Simulation summary

According to hybrid DFT (HSE06), a thin film exposing the (112̄0) face of AsCuMg (about 8 Å thick, orientation given in the ordered crystal's axes, with mercury in place of the outermost magnesium) has a calculated band gap of 0.73 eV. According to DFT-PBEsol, substitutional germanium on the niobium site (Ge_Nb) in fergusonite LaNbO₄ (1-in-4 replacement) has a net spin moment of the cell of 1 μB and a largest spin moment on one atom of 0.127 μB. According to SevenNet-0 (machine-learned potential), Co₃NiPd(001) surface (space group Cmcm) (d_slab = 6.0 Å) has a surface energy of 1.65 J/m2. According to DFT (LDA), a neutral Zn-on-Al antisite in CaZn2AlSi (space group I-4m2) (25-atom cell, from the pure elements) (remark: doubtful: it includes the strain energy of another functional's geometry) has a formation energy of 0.14 eV. At the DFT-PBEsol level, CGeSiSn (space group Pmm2) shows a density of states within about 0.4 eV of the Fermi level of 0.226 states/eV per atom. At the DFT (r2SCAN) level, Co substituting for Rh (site 1 of 3) in Sr2LaRh4Sb3 (space group C222) (1 in 12) shows a density of states within about 0.4 eV of the Fermi level of 0.541 states/eV per atom, a spin polarisation near the Fermi level of 1.43 %, a net spin moment of the cell of 1.991 μB and a largest spin moment on one atom of 1.481 μB. According to hybrid DFT (HSE06), substitutional tin on the cobalt site (Sn_Co) in CoTa₂ (space group I4/mcm) (1-in-8 replacement) has a substitution energy of 0.66 eV. According to r2SCAN+rVV10, SbScSe₃ (space group R3m) has a hole mass (harmonic mean over directions) of 0.679 m_e. According to mBEEF, B₂MoNi(110) surface (space group P2₁/m) (d_slab = 11.6 Å) (remark: doubtful: it includes the strain energy of another functional's geometry) has a surface energy of 2.67 J/m2. According to DFT (LDA), Pt₃Zn₂(110) surface (space group P4/mmm) (d_slab = 6.0 Å) (remark: doubtful) has a density of states within about 0.2 eV of the Fermi level of 0.581 states/eV per atom. At the HSE03 level, Sr substituting for Rb in Rb2VCl4Br2 (space group I4/mmm) (1 in 8) shows a net spin moment of the cell of 5 μB and a largest spin moment on one atom of 1.787 μB. According to PBEsol+D3(BJ), a neutral S vacancy (site 8 of 8) in Cd7HgS8 (space group P3m1) (48-atom cell) has a calculated widest gap near the Fermi level of 0.822 eV and a calculated gap between filled and empty levels of 0.822 eV. According to hybrid DFT (HSE06), Al₂AsIn₂Sb₃ (space group C2) has a calculated widest gap near the Fermi level of 1.089 eV and a calculated gap between filled and empty levels of 1.089 eV. At the DFT-PBEsol level, CsS₂Sc(112̄0) surface (space group R3m) (d_slab = 5.7 Å) shows an ionization potential of 3.93 eV. According to r2SCAN+SOC, Ti2W2CN (space group I-4m2) has a density of states within about 0.2 eV of the Fermi level of 0.679 states/eV per atom. At the HSEsol+SOC level, Mo₂N₄TiV(112̄0) surface (space group P3m1) (d_slab = 4.2 Å) (remark: doubtful: it includes the strain energy of another functional's geometry) shows a surface energy of 2.80 J/m2.